Computed values

## CaCuAs2 [Pnma]
DFT-r2SCAN results
mass density: 5.29 g/cc
ΔE vs. competing phases: 28 meV per atom
cohesive energy (E_coh): 3.61 eV per atom
N(EF): 0.48 per eV per atom